Relaxed structures from a DFT study of these cases:
- the etch step (*Si)2(*SiH)SiH + F2(g) → (*Si)2SiHF + *SiHF (F2 breaking the Si-Si dimer bond; biaxially strained by -2%) on Si(100)-(2×1), with one H on each dimer atom
- the etch step F2(g) → F (on a further Si and a further Si) + F (on the site's neighbour Si), with the surface's Si-Si parted (the first reaction of F2 near the Si-Si dimer bond of (*Si)2(*SiH)SiH; biaxially strained by -2%) on Si(100)-(2×1), with one H on each dimer atom

They can include metastable forms, forms that only their symmetry keeps from distorting, and reference structures, such as a clean host or a free molecule. Many lattices were held, and may come from another functional. Learned potentials proposed many of the starting structures, and made any amorphous part.

A slab (2 F, 24 H and 56 Si atoms), relaxed in r2SCAN+rVV10 with the first 32 atoms held:
82
Lattice="10.6541 0 0 0 10.6541 0 0 0 25" pbc="T T F"
H 0.79 0.79 6.005
H 6.115 0.787 6
H 1.874 1.874 6.005
H 7.203 1.876 6
H 3.453 3.453 6.005
H 8.778 3.451 6
H 4.537 4.537 6.005
H 9.867 4.54 6
H 0.787 6.115 6
H 6.117 6.117 6.005
H 1.876 7.203 6
H 7.201 7.201 6.005
H 3.451 8.778 6
H 8.78 8.78 6.005
H 4.54 9.867 6
H 9.864 9.864 6.005
Si 0 0 6.928
Si 5.327 0 6.928
Si 2.663 2.663 6.928
Si 7.99 2.663 6.928
Si 0 5.327 6.928
Si 5.327 5.327 6.928
Si 2.663 7.99 6.928
Si 7.99 7.99 6.928
Si 3.995 1.332 8.287
Si 9.322 1.332 8.287
Si 1.332 3.995 8.287
Si 6.659 3.995 8.287
Si 3.995 6.659 8.287
Si 9.322 6.659 8.287
Si 1.332 9.322 8.287
Si 6.659 9.322 8.287
Si 7.969 0.021 9.664
Si 5.354 2.636 9.664
Si 10.651 2.678 9.663
Si 7.993 5.314 9.663
Si 2.636 5.354 9.664
Si 0.023 7.967 9.663
Si 5.313 7.994 9.663
Si 2.677 10.651 9.663
Si 1.357 1.357 11.006
Si 3.994 3.994 10.954
Si 6.631 6.631 11.006
Si 9.322 9.321 10.962
Si 6.663 1.329 11.12
Si 9.322 3.994 11.068
Si 1.329 6.662 11.119
Si 3.996 9.323 11.07
Si 0.004 0.003 12.3
Si 7.985 7.983 12.301
Si 2.705 2.706 12.361
Si 5.283 5.283 12.36
Si 8.024 2.672 12.499
Si 10.623 5.316 12.498
Si 2.673 8.022 12.499
Si 5.319 10.622 12.5
Si 9.394 1.263 13.794
Si 3.946 1.357 13.804
Si 1.356 3.944 13.805
Si 6.631 4.043 13.8
Si 4.044 6.633 13.804
Si 9.25 6.719 13.795
Si 6.723 9.246 13.797
Si 1.267 9.393 13.795
Si 10.165 8.477 15.032
Si 8.476 10.165 15.034
Si 2.178 0.479 15.063
Si 0.478 2.175 15.063
Si 5.509 2.481 15.115
Si 2.466 5.522 15.11
Si 7.51 5.808 15.061
Si 5.812 7.506 15.065
H 1.448 6.535 15.506
H 6.516 1.475 15.551
H 2.569 0.073 16.442
H 0.071 2.566 16.442
H 7.913 5.413 16.441
H 5.421 7.91 16.444
H 10.536 8.111 16.428
H 8.104 10.539 16.427
F 4.904 3.093 16.468
F 3.048 4.944 16.487

A slab (2 F, 24 H and 56 Si atoms), relaxed in r2SCAN+rVV10 with the first 32 atoms held:
82
Lattice="10.6541 0 0 0 10.6541 0 0 0 25" pbc="T T F"
H 0.79 0.79 6.005
H 6.115 0.787 6
H 1.874 1.874 6.005
H 7.203 1.876 6
H 3.453 3.453 6.005
H 8.778 3.451 6
H 4.537 4.537 6.005
H 9.867 4.54 6
H 0.787 6.115 6
H 6.117 6.117 6.005
H 1.876 7.203 6
H 7.201 7.201 6.005
H 3.451 8.778 6
H 8.78 8.78 6.005
H 4.54 9.867 6
H 9.864 9.864 6.005
Si 0 0 6.928
Si 5.327 0 6.928
Si 2.663 2.663 6.928
Si 7.99 2.663 6.928
Si 0 5.327 6.928
Si 5.327 5.327 6.928
Si 2.663 7.99 6.928
Si 7.99 7.99 6.928
Si 3.995 1.332 8.287
Si 9.322 1.332 8.287
Si 1.332 3.995 8.287
Si 6.659 3.995 8.287
Si 3.995 6.659 8.287
Si 9.322 6.659 8.287
Si 1.332 9.322 8.287
Si 6.659 9.322 8.287
Si 7.967 0.015 9.66
Si 5.336 2.653 9.663
Si 10.642 2.681 9.667
Si 2.65 5.343 9.667
Si 8.02 5.299 9.665
Si 0.02 7.962 9.661
Si 5.297 8.022 9.661
Si 2.68 10.641 9.673
Si 6.645 6.649 10.945
Si 1.346 1.354 10.993
Si 4 4.003 10.993
Si 9.32 9.313 10.964
Si 6.645 1.329 11.087
Si 9.343 3.996 11.117
Si 1.345 6.666 11.104
Si 3.979 9.316 11.12
Si 5.31 5.38 12.327
Si 7.961 7.972 12.291
Si 0.006 10.639 12.293
Si 2.663 2.701 12.364
Si 5.292 0.032 12.513
Si 8.001 2.633 12.484
Si 0.055 5.311 12.53
Si 2.683 7.958 12.543
Si 6.571 4.005 13.731
Si 9.364 1.227 13.772
Si 3.931 1.422 13.846
Si 9.317 6.758 13.752
Si 6.703 9.278 13.758
Si 1.283 9.39 13.794
Si 1.407 3.948 13.902
Si 3.866 6.388 13.856
Si 5.363 7.783 14.924
Si 0.416 2.158 15.042
Si 7.837 5.477 14.982
Si 8.447 10.154 15.045
Si 2.152 0.497 15.064
Si 4.918 3.128 15.11
Si 10.179 8.495 15.053
Si 3.02 4.538 15.533
F 6.637 6.635 15.63
H 4.95 8.32 16.249
H 8.334 4.991 16.294
H 2.527 0.077 16.444
H 10.597 2.502 16.41
H 5.483 2.618 16.395
H 10.551 8.062 16.43
H 8.045 10.564 16.421
H 2.935 5.691 16.473
F 2.522 3.396 16.667

A slab (2 F, 24 H and 56 Si atoms), relaxed in r2SCAN+rVV10 with the first 32 atoms held:
82
Lattice="10.6541 0 0 0 10.6541 0 0 0 25" pbc="T T F"
H 0.79 0.79 6.005
H 6.115 0.787 6
H 1.874 1.874 6.005
H 7.203 1.876 6
H 3.453 3.453 6.005
H 8.778 3.451 6
H 4.537 4.537 6.005
H 9.867 4.54 6
H 0.787 6.115 6
H 6.117 6.117 6.005
H 1.876 7.203 6
H 7.201 7.201 6.005
H 3.451 8.778 6
H 8.78 8.78 6.005
H 4.54 9.867 6
H 9.864 9.864 6.005
Si 0 0 6.928
Si 5.327 0 6.928
Si 2.663 2.663 6.928
Si 7.99 2.663 6.928
Si 0 5.327 6.928
Si 5.327 5.327 6.928
Si 2.663 7.99 6.928
Si 7.99 7.99 6.928
Si 3.995 1.332 8.287
Si 9.322 1.332 8.287
Si 1.332 3.995 8.287
Si 6.659 3.995 8.287
Si 3.995 6.659 8.287
Si 9.322 6.659 8.287
Si 1.332 9.322 8.287
Si 6.659 9.322 8.287
Si 7.968 0.018 9.663
Si 5.345 2.653 9.665
Si 10.635 2.682 9.667
Si 2.658 5.345 9.664
Si 8.011 5.302 9.662
Si 0.016 7.971 9.662
Si 5.301 8.014 9.671
Si 2.684 10.632 9.665
Si 1.345 1.341 10.971
Si 4 4 10.992
Si 6.645 6.639 10.968
Si 9.316 9.318 10.976
Si 6.648 1.325 11.098
Si 9.313 3.991 11.111
Si 1.343 6.664 11.091
Si 4.002 9.335 11.123
Si 2.69 2.648 12.325
Si 7.957 7.98 12.305
Si 0.012 10.65 12.299
Si 5.355 5.312 12.36
Si 5.261 0.088 12.535
Si 7.99 2.634 12.515
Si 0.028 5.317 12.487
Si 2.654 8.001 12.519
Si 9.338 6.77 13.747
Si 6.716 9.341 13.746
Si 9.398 1.254 13.795
Si 1.389 3.92 13.783
Si 6.571 3.957 13.842
Si 3.988 6.538 13.803
Si 1.301 9.43 13.811
Si 4.032 1.581 13.891
Si 2.257 0.539 15.016
Si 0.491 2.172 15.038
Si 7.887 5.48 14.999
Si 5.48 7.843 15.009
Si 10.202 8.508 15.05
Si 3.063 4.828 15.115
Si 8.475 10.174 15.051
Si 4.956 3.377 15.469
F 6.757 6.748 15.627
H 8.417 5.045 16.312
H 5.016 8.329 16.331
H 2.584 0.121 16.413
H 0.08 2.576 16.416
H 2.555 5.389 16.402
H 10.562 8.068 16.429
H 8.061 10.565 16.429
H 5.081 2.281 16.473
F 5.563 4.558 16.543

A slab (2 F, 24 H and 56 Si atoms), relaxed in r2SCAN+rVV10 with the first 32 atoms held:
82
Lattice="10.6541 0 0 0 10.6541 0 0 0 27.5" pbc="T T F"
H 0.79 0.79 6.005
H 6.115 0.787 6
H 1.874 1.874 6.005
H 7.203 1.876 6
H 3.453 3.453 6.005
H 8.778 3.451 6
H 4.537 4.537 6.005
H 9.867 4.54 6
H 0.787 6.115 6
H 6.117 6.117 6.005
H 1.876 7.203 6
H 7.201 7.201 6.005
H 3.451 8.778 6
H 8.78 8.78 6.005
H 4.54 9.867 6
H 9.864 9.864 6.005
Si 0 0 6.928
Si 5.327 0 6.928
Si 2.663 2.663 6.928
Si 7.99 2.663 6.928
Si 0 5.327 6.928
Si 5.327 5.327 6.928
Si 2.663 7.99 6.928
Si 7.99 7.99 6.928
Si 3.995 1.332 8.287
Si 9.322 1.332 8.287
Si 1.332 3.995 8.287
Si 6.659 3.995 8.287
Si 3.995 6.659 8.287
Si 9.322 6.659 8.287
Si 1.332 9.322 8.287
Si 6.659 9.322 8.287
Si 7.969 0.021 9.664
Si 5.354 2.637 9.662
Si 10.651 2.678 9.665
Si 7.994 5.313 9.662
Si 2.636 5.354 9.665
Si 0.022 7.968 9.663
Si 5.314 7.994 9.665
Si 2.678 10.649 9.664
Si 1.355 1.352 11.006
Si 3.995 3.995 10.953
Si 6.637 6.632 11.005
Si 9.321 9.321 10.963
Si 6.66 1.33 11.116
Si 9.323 3.997 11.071
Si 1.328 6.663 11.119
Si 3.993 9.32 11.073
Si 0.004 0 12.304
Si 7.988 7.983 12.304
Si 2.706 2.703 12.355
Si 5.289 5.281 12.354
Si 8.02 2.672 12.497
Si 10.622 5.323 12.501
Si 2.667 8.02 12.503
Si 5.317 10.624 12.498
Si 9.389 1.263 13.79
Si 3.944 1.357 13.805
Si 1.355 3.945 13.792
Si 6.632 4.042 13.804
Si 4.046 6.632 13.793
Si 9.254 6.725 13.803
Si 6.723 9.251 13.792
Si 1.263 9.389 13.803
Si 0.475 2.178 15.047
Si 10.165 8.478 15.048
Si 8.477 10.164 15.027
Si 2.174 0.479 15.061
Si 5.518 2.47 15.116
Si 2.62 5.368 15.128
Si 7.51 5.812 15.06
Si 5.811 7.51 15.051
H 6.527 1.461 15.538
F 1.595 6.392 15.853
H 3.321 4.664 16.224
H 2.565 0.082 16.443
H 0.074 2.575 16.428
H 7.905 5.418 16.442
H 5.413 7.909 16.43
H 8.101 10.541 16.418
F 4.934 3.062 16.494
H 10.503 8.144 16.456
